Compound; Symmetry; Theory; Result; experimental value
Hg₃As₄O₁₂Br₂; P-1; r2SCAN+rVV10; "ρ_calc 6.35 g/cc; decomposition energy (negative if stable) 25 meV atom⁻¹; atomization energy per atom 3.54 eV per atom"; -
KBa2Be2(BC4O12)(CO3)2; C2; HSE06; "ρ_calc 3.03 g/cc; decomposition energy (negative if stable) 24 meV atom⁻¹"; -
YZrMnB6; Pbam; r²SCAN; "ρ_calc 5.66 g/cc; decomposition energy (negative if stable) 0 meV atom⁻¹; atomization energy per atom 6.37 eV per atom; density of states at the Fermi energy 0.13 per eV per atom"; -
Cr2GeO5; Cmcm; r2SCAN+U; "ρ_calc 4.95 g/cc; decomposition energy (negative if stable) 91 meV atom⁻¹"; -
GaTiSbO₆; P-31c; r2SCAN+rVV10; "ρ_calc 6.02 g/cc; decomposition energy (negative if stable) 70 meV atom⁻¹; atomization energy per atom 5.40 eV per atom"; -
InGa5N4; Cmc21; r²SCAN; "ρ_calc 6.34 g/cc; decomposition energy (negative if stable) 143 meV atom⁻¹; atomization energy per atom 3.95 eV per atom; density of states at the Fermi energy 0.15 per eV per atom"; -
copper tantalum fluoride (CuTaF₆); I4/m; r²SCAN; "ρ_calc 4.61 g/cc; decomposition energy (negative if stable) 67 meV atom⁻¹; atomization energy per atom 5.04 eV per atom"; -
yttrium ruthenium oxide (Y₂RuO₆); P2/c; r²SCAN; "ρ_calc 5.62 g/cc; decomposition energy (negative if stable) 33 meV atom⁻¹; atomization energy per atom 6.11 eV per atom"; -
calcium magnesium carbide (CaMgC); Pnma; r2SCAN+rVV10; "ρ_calc 2.77 g/cc; atomization energy per atom 3.73 eV per atom"; -
nickel gallium phosphide (Ni₃GaP₃); Pmm2; r2SCAN+rVV10; "ρ_calc 5.35 g/cc; decomposition energy (negative if stable) 57 meV atom⁻¹; atomization energy per atom 4.52 eV per atom; density of states at the Fermi energy 0.46 per eV per atom"; -
FeBe2; Fd-3m; r²SCAN; "ρ_calc 4.73 g/cc; decomposition energy (negative if stable) 6 meV atom⁻¹; atomization energy per atom 4.31 eV per atom; density of states at the Fermi energy 0.31 per eV per atom"; FeBe2 (P63/mmc): density = 4.632 g/cm³ (X-ray density)
alpha-PbO; P4/nmm; r2SCAN+rVV10; "ρ_calc 9.34 g/cc; decomposition energy (negative if stable) -197 meV atom⁻¹; atomization energy per atom 4.25 eV per atom"; density = 9.14 g/cm³ (litharge, printed as specific gravity), cohesive energy = 3.4214 eV per atom (red, 0 K)
molybdenum nitride (Mo₅N₄); Pmm2; r²SCAN; "ρ_calc 9.20 g/cc; atomization energy per atom 5.70 eV per atom; density of states at the Fermi energy 0.45 per eV per atom"; -
magnesium boride (Mg₅B₂); P-6m2; r²SCAN; "ρ_calc 2.03 g/cc; decomposition energy (negative if stable) 8 meV atom⁻¹; atomization energy per atom 3.06 eV per atom; density of states at the Fermi energy 0.29 per eV per atom"; -
Cs3Mn3InAsF9; P-421m; r²SCAN; "ρ_calc 5.12 g/cc; decomposition energy (negative if stable) 42 meV atom⁻¹; atomization energy per atom 4.10 eV per atom"; -
Be₇SiB₂C₂; Fd-3m; r²SCAN; "ρ_calc 2.48 g/cc; decomposition energy (negative if stable) 55 meV atom⁻¹; atomization energy per atom 5.03 eV per atom"; -